| Compound | Case | Theory | Shortest W-Al distance from the solute [Å] | Bader charge of the W solute [e] | Voronoi volume of the W solute [Å³] |
|---|---|---|---|---|---|
| W_Sc substitutional defect at the Σ3 (112)[1-10] symmetric tilt GB in Al3Sc (L1_2) | site of lowest segregation energy, one solute atom per 1.64 nm² | r²SCAN | 2.67 | -3.55 | 15.5 |